1. Ag2 La1 Sn2 (#139), (100) facet, 4.5 Å film: HSE12 calculated band gap 0.0 eV
2. PtNi5 (P4/mmm): MACE-MPA-0 (machine-learned potential) volume 12 Å³ per atom
3. Se8 V1 W3 (#25), point defect v(W)^0 (site 3 of 3), 24-atom cell: r²SCAN+D3(BJ) largest spin moment on one atom 0.869 μB
4. Hg3 Pb3 Se1 Te5 (#8): DFT (r2SCAN) lattice constant a 17.15 Å, lattice constant b 4.597 Å, lattice constant c 11.44 Å, density 7.439 g/cm³, mean distance to the nearest neighbour 2.870 Å, β of the conventional cell 106.1 °